1. tetragonal AlBSb2 (P-4m2): HSE density ρ 5.032 g/cm^3, average nearest-neighbour interatomic distance 2.442 Å, cell parameter a 3.991 Å, cell length c 11.66 Å, mean distance between the antimony site and the 4 closest atoms 2.477 Å
2. orthorhombic TiAuZnAl (Pmmm): r²SCAN density ρ 8.983 g/cm^3, average nearest-neighbour interatomic distance 2.788 Å, cell parameter a 3.878 Å, b-axis lattice constant 4.006 Å, cell length c 4.012 Å, mean distance between the aluminum site and the 12 closest atoms 2.804 Å
3. Hf2CS (R3m): r²SCAN density ρ 11.21 g/cm^3, average nearest-neighbour interatomic distance 2.372 Å, cell parameter a 3.360 Å, cell length c 18.22 Å, closest interatomic contact involving hafnium 2.248 Å
4. orthorhombic Mo5Pt3 (Cmmm): r²SCAN density ρ 14.47 g/cm^3, average nearest-neighbour interatomic distance 2.752 Å, cell parameter a 7.815 Å, b-axis lattice constant 8.035 Å, cell length c 3.891 Å, mean first-shell distance at the Mo site 2.783 Å
5. trigonal Ca3SeTe2 (P-3m1): r²SCAN density ρ 4.138 g/cm^3, average nearest-neighbour interatomic distance 3.099 Å, cell parameter a 4.409 Å, cell length c 10.83 Å, mean distance between the calcium site and the 6 closest atoms 3.122 Å
6. PdMn7 (Fm-3m): r²SCAN (remark: doubtful) density ρ 6.784 g/cm^3, average nearest-neighbour interatomic distance 2.770 Å, cell parameter a 7.834 Å, mean distance between the manganese site and the 12 closest atoms 2.770 Å
7. rhombohedral MgTe (R3m): r²SCAN density ρ 3.739 g/cm^3, average nearest-neighbour interatomic distance 2.797 Å, cell parameter a 4.572 Å, cell length c 33.54 Å, mean distance between the tellurium site and the 4 closest atoms 2.798 Å; vs experimental value: MgTe (wurtzite, P63mc): density 3.85 g/cm³
8. KRhS2 (P-3m1): r²SCAN density ρ 4.229 g/cm^3, average nearest-neighbour interatomic distance 2.595 Å, cell parameter a 3.657 Å, cell length c 6.988 Å, mean distance between the potassium site and the 8 closest atoms 3.229 Å
9. tetragonal Pb2InO3F (P4/nmm): HSE density ρ 8.733 g/cm^3, average nearest-neighbour interatomic distance 2.213 Å, cell parameter a 4.146 Å, cell length c 13.19 Å, mean first-shell distance at the Pb site 2.533 Å
10. HfTiIr2Zn2Ga2 (P-4m2): r²SCAN density ρ 12.17 g/cm^3, average nearest-neighbour interatomic distance 2.667 Å, cell parameter a 4.218 Å, cell length c 6.759 Å, mean distance between the zinc site and the 13 closest atoms 2.828 Å
11. TeSe2 (C2), -2.25% biaxial strain in the (010) plane: r2SCAN+D3(BJ) density ρ 5.574 g/cm^3, lattice strain Δd/d0 of the (010) planes 2.836 %
12. tetragonal Mg2SnGeP4 (I-4): r²SCAN density ρ 3.211 g/cm^3, average nearest-neighbour interatomic distance 2.411 Å, cell parameter a 5.827 Å, cell length c 11.09 Å, mean distance between the magnesium site and the 4 closest atoms 2.545 Å
13. triclinic HfZr3O8 (P1): r²SCAN density ρ 7.088 g/cm^3, average nearest-neighbour interatomic distance 2.066 Å, cell parameter a 5.062 Å, b-axis lattice constant 5.089 Å, cell length c 5.276 Å, Hf–neighbour distance averaged over the 7 closest atoms 2.150 Å
14. trigonal TaTi2SiC4 (P3m1): r²SCAN density ρ 5.790 g/cm^3, average nearest-neighbour interatomic distance 1.975 Å, cell parameter a 3.309 Å, cell length c 10.67 Å, mean distance between the tantalum site and the 4 closest atoms 2.060 Å
15. TaNb2W2V (Cmmm): r²SCAN density ρ 13.22 g/cm^3, average nearest-neighbour interatomic distance 2.726 Å, cell parameter a 3.213 Å, b-axis lattice constant 4.592 Å, cell length c 13.37 Å, mean distance between the vanadium site and the 8 closest atoms 2.739 Å
16. KAgBr2 (P4/nmm): r²SCAN density ρ 3.835 g/cm^3, average nearest-neighbour interatomic distance 2.818 Å, cell parameter a 5.201 Å, cell length c 9.818 Å, mean distance between the potassium site and the 14 closest atoms 3.886 Å